DFT results

Crystal; Symmetry; Case; Theory; ⁶⁹Ga quadrupolar coupling constant CQ [MHz]; Quadrupole asymmetry parameter; Spin density integrated over the atom's Voronoi cell [electrons]; Ns↑ − Ns↓ in the atom's PAW sphere [electrons]; PAW-sphere p spin population of the atom [electrons]
wurtzite GaN; P63mc; In on Ga's site next to Mn on Ga's site, charge 0, spin 2, about Cs symmetry, nucleus: Ga with 4 N at 1.94 to 1.96 Å, 3.13 Å from the atom with the most spin, mean of 2 alike; HSE06; 5.04; 0.42; 0.003; 0.002; 0.002